Calculated properties

| crystal | case | functional | net charge of the first reactant fragment from Hirshfeld population analysis [e] | total spin population on the atoms of the first reactant |
|---|---|---|---|---|
| complex between the products PtH₄F₂ and HF of the gas-phase PtH₃F₃ + H₂ protolysis | triplet state | ωB97X-D3(BJ) | -0.16 | 1.75 |